First-principles data

Compound & Space group & Case & Functional & Remark & Result \\
\hline
VMo2TaS8 & P-6m2 & - & PBEsol+DMFT & - & largest lasting moment of a d shell in the paramagnet 0.559 μB; largest instantaneous moment of a d shell 1.840 μB \\
Ag$_2$Co$_2$TeO$_6$ & C2/m, No. 12 & - & PBEsol+DMFT & - & largest lasting moment of a d shell in the paramagnet 2.872 μB; largest instantaneous moment of a d shell 2.897 μB \\
1T-VSe2 & P-3m1 & - & PBEsol+DMFT & - & largest lasting moment of a d shell in the paramagnet 0.665 μB; largest instantaneous moment of a d shell 1.950 μB \\
Ti$_2$CSb & R-3m, No. 166 & - & PBEsol+DMFT & - & largest lasting moment of a d shell in the paramagnet 0.150 μB; largest instantaneous moment of a d shell 1.588 μB; mass enhancement of the quasiparticles 1.144 \\
Fe$_2$Ge(10-10) & P-62m, No. 189 & 11.4 Å thick & PBEsol+DMFT & - & largest lasting moment of a d shell in the paramagnet 2.333 μB; largest instantaneous moment of a d shell 2.611 μB \\
Ba$_2$Nb$_5$O$_9$ & P4/mmm, No. 123 & Ca$_\text{Nb}$ defect (4-fold site), substituted fraction x = 1/10 & PBEsol+DMFT & - & largest lasting moment of a d shell in the paramagnet 0.221 μB; largest instantaneous moment of a d shell 1.576 μB \\
YMn2Si & R3m & neutral Mn vacancy (site 1 of 2), 32-atom cell & PBEsol+DMFT & - & largest lasting moment of a d shell in the paramagnet 0.723 μB; largest instantaneous moment of a d shell 2.126 μB \\
BaFeO$_3$ & Pm-3m, No. 221 & Y$_\text{Ba}$ defect, substituted fraction x = 1/7 & PBEsol+DMFT & - & largest lasting moment of a d shell in the paramagnet 3.861 μB; largest instantaneous moment of a d shell 4.008 μB \\
CoCuIn$_2$ & P6/mmm, No. 191 & Mg$_\text{In}$ defect (next to 6 Cu), substituted fraction x = 1/18 & PBEsol+DMFT & - & largest lasting moment of a d shell in the paramagnet 0.819 μB; largest instantaneous moment of a d shell 1.567 μB \\
NiZnAs & F-43m & - & PBEsol+DMFT & - & largest lasting moment of a d shell in the paramagnet 0.052 μB; largest instantaneous moment of a d shell 0.944 μB \\
La5CoSn & P4/mmm & neutral Sn vacancy, 28-atom cell & PBEsol+DMFT & - & largest lasting moment of a d shell in the paramagnet 0.204 μB; largest instantaneous moment of a d shell 1.485 μB \\
Hf$_3$Mn$_2$Pd(110) & P4/mmm, No. 123 & 4.5 Å thick & PBEsol+DMFT & - & largest lasting moment of a d shell in the paramagnet 1.956 μB; largest instantaneous moment of a d shell 2.686 μB; mass enhancement of the quasiparticles 2.829 \\
BaV3O8 & P21/m & - & PBEsol+DMFT & - & largest lasting moment of a d shell in the paramagnet 0.922 μB; largest instantaneous moment of a d shell 1.595 μB \\
Ti$_2$Co$_2$Ni$_2$GaAl & P-4m2, No. 115 & neutral V$_\text{Ti}$ defect (site 2 of 2), simulation box of 32 atoms & PBEsol+DMFT & - & largest lasting moment of a d shell in the paramagnet 0.488 μB; largest instantaneous moment of a d shell 1.593 μB \\
TaW$_2$Mo & P4mm, No. 99 & - & PBEsol+DMFT & - & largest lasting moment of a d shell in the paramagnet 0.078 μB; largest instantaneous moment of a d shell 1.720 μB; mass enhancement of the quasiparticles 1.027 \\
Co$_7$Cu & Fm-3m, No. 225 & Zn$_\text{Cu}$ defect, substituted fraction x = 1/4 & PBEsol+DMFT & - & largest lasting moment of a d shell in the paramagnet 0.817 μB; largest instantaneous moment of a d shell 1.610 μB \\
MnCo$_2$Ge & Cmmm, No. 65 & - & PBEsol+DMFT & - & largest lasting moment of a d shell in the paramagnet 3.375 μB; largest instantaneous moment of a d shell 3.559 μB \\
MoVSe$_4$ & P-3m1, No. 164 & In$_\text{V}$ defect, substituted fraction x = 1/6 & PBEsol+DMFT & - & largest lasting moment of a d shell in the paramagnet 0.691 μB; largest instantaneous moment of a d shell 1.915 μB \\
CoGe(001) & Pnma, No. 62 & 9.1 Å thick & PBEsol+DMFT & - & largest lasting moment of a d shell in the paramagnet 0.284 μB; largest instantaneous moment of a d shell 1.399 μB; mass enhancement of the quasiparticles 1.422 \\
m-LaNbO$_4$ & - & Mo$_\text{La}$ defect, substituted fraction x = 1/4 & PBEsol+DMFT & - & largest lasting moment of a d shell in the paramagnet 2.757 μB; largest instantaneous moment of a d shell 2.927 μB \\
MgMnRhPt & - & (110) thin film, ca. 9 Å thick, outermost magnesium exchanged for cadmium & PBEsol+DMFT & - & largest lasting moment of a d shell in the paramagnet 4.023 μB; largest instantaneous moment of a d shell 4.113 μB \\
Ca$_2$MnSbO$_6$ & C2/m, No. 12 & neutral V$_\text{Sb}$ defect, simulation box of 40 atoms & PBEsol+DMFT & not the ground state & largest lasting moment of a d shell in the paramagnet 2.986 μB; largest instantaneous moment of a d shell 3.189 μB \\
ScFe$_6$Ge$_6$(10-11) & P6/mmm, No. 191 & 7.5 Å thick & PBEsol+DMFT & not the ground state & largest lasting moment of a d shell in the paramagnet 2.074 μB; largest instantaneous moment of a d shell 2.471 μB \\
MgRh$_2$Zn$_2$ & P4/mbm, No. 127 & - & PBEsol+DMFT & - & largest lasting moment of a d shell in the paramagnet 0.026 μB; largest instantaneous moment of a d shell 1.000 μB; mass enhancement of the quasiparticles 1.078 \\
Ta$_4$Co$_3$Ru$_5$Al$_4$ & P-43m, No. 215 & - & PBEsol+DMFT & - & largest lasting moment of a d shell in the paramagnet 0.549 μB; largest instantaneous moment of a d shell 1.482 μB; mass enhancement of the quasiparticles 1.711 \\
Ti$_2$V$_2$N & P4/mmm, No. 123 & - & PBEsol+DMFT & - & largest lasting moment of a d shell in the paramagnet 0.618 μB; largest instantaneous moment of a d shell 2.124 μB; mass enhancement of the quasiparticles 1.427 \\
ZrNb$_4$CrC$_6$ & P2/m, No. 10 & - & PBEsol+DMFT & not the ground state & largest lasting moment of a d shell in the paramagnet 1.888 μB; largest instantaneous moment of a d shell 2.546 μB \\
YMn2Si2 & I4/mmm & (100) surface, 7.7 Å film & PBEsol+DMFT & - & largest lasting moment of a d shell in the paramagnet 2.922 μB; largest instantaneous moment of a d shell 3.196 μB \\
Ba2LaTaO6 & R-3 & Mn substituting for Ta, 1 in 4 & PBEsol+DMFT & - & largest lasting moment of a d shell in the paramagnet 2.128 μB; largest instantaneous moment of a d shell 2.580 μB \\
Tl$_2$MnBr$_2$Cl$_4$ & I4/mmm, No. 139 & - & PBEsol+DMFT & - & largest lasting moment of a d shell in the paramagnet 3.210 μB; largest instantaneous moment of a d shell 3.423 μB \\
MnCrAlO$_4$ & Imma, No. 74 & - & PBEsol+DMFT & - & largest lasting moment of a d shell in the paramagnet 4.814 μB; largest instantaneous moment of a d shell 4.833 μB \\
WCr$_2$(001) & I4/mmm, No. 139 & 13.2 Å thick & PBEsol+DMFT & - & largest lasting moment of a d shell in the paramagnet 1.836 μB; largest instantaneous moment of a d shell 2.708 μB; mass enhancement of the quasiparticles 2.567 \\